Task: estimate the RPBE//rev-vdW-DF2 result for the reaction Ir(acac)* → Ir* + acac* on Ir(111) (acac: acetylacetonate) (remark: this method puts whole depositions too far uphill).
Answer: ΔrE for separately adsorbed species 0.72 eV

Q: What does r²SCAN + T-matrix and Boltzmann transport give for interstitial Au in diamond-cubic Ge in Fd-3m (charge +1, no free-carrier scattering, 1e20 defects/cm³) (remark: this method missed its lab check on dopants that give free carriers; rough, as an atom is too loosely held to be harmonic)?
A: The κ_lat at room temperature with boundary scattering (L = 20 nm) is 6.00 W m-1 K-1, the κ_lat at room temperature with boundary scattering (L = 100 nm) is 10.0 W m-1 K-1 and the κ_lat at room temperature with boundary scattering (L = 1000 nm) is 14.1 W m-1 K-1.

Q: What does ωB97X-D3(BJ) give for gaseous W(C2Me2)(CO)4⁺ (doublet, cation of: (2-butyne)tetracarbonyltungsten)?
A: The center-to-ligand d_min(W–C) is 2.058 Å, the longest W–C distance from the central atom to a ligand is 2.090 Å, the smallest angle between two W–C bonds at the same W atom is 87 °, the widest angle at tungsten between two W–C bonds is 169 °, the smallest C-W-C2Me2 angle is 95 degrees and the largest C-W-C2Me2 angle is 124 degrees.

Q: What does DFT (r2SCAN) give for Mo impurity at the (101̄1) symmetric tilt boundary with [12̄10] tilt axis in hexagonal close-packed Ru (substituting for Ru 1.9 Å from the boundary plane, one solute atom per 0.66 nm²) (remark: this method missed its lab check)?
A: The E_seg relative to a substitutional site in bulk Ru (negative if bound) is -0.03 eV.

Task: estimate the DFT (r2SCAN) result for one C atom captured by the Al monovacancy in Al3 Sc1 in Pm3̄m (C next to 3 Al and 2 Sc).
Answer: shortest carbon-aluminum distance 1.97 Å, shortest carbon-scandium distance 2.14 Å, d(C–nearest occupied ideal Al site) 1.94 Å and distance from C to the nearest Al vacancy 2.1 Å

Q: What does DFT (PBEsol) give for a cluster of 3 Ir atoms on the bare RuAl(110) surface (lowest heaped or upright form)?
A: The smallest Ir-Ir separation within the cluster is 2.36 Å, the shortest interatomic distance to Al in the surface is 2.41 Å, the net atomic charge summed over the cluster, Bader method is -1.15 e, the net spin magnetisation of the cluster by Hirshfeld partitioning is 0.0 Bohr magnetons and the cluster–support adhesion energy, E_adh (gas-phase cluster fixed in the adsorbed geometry as reference, positive for binding) is 10.75 eV.

Task: estimate the rev-vdW-DF2 result for the elementary step SiICH₃* + * → CH₃* + SiI* on Si-terminated NbSi₂(101̄2) (remark: not checked against measurements; a pose with a barely broken bond is lower).
Answer: ΔrE for separately adsorbed species -0.51 eV

Task: estimate the HSE06-D3(BJ)//r²SCAN+rVV10 result for the reaction N-H* + ZrCl4 → N-ZrCl3* + HCl (first ligand exchange) on (0001) surface of β-Si₃N₄ covered by 6.0 NH₂ and 6.0 NH per nm² (1.50 nm² cell) (remark: not checked against measurements; other bonds change too).
Answer: E_ads of the unreacted molecule (negative = bound) -1.81 eV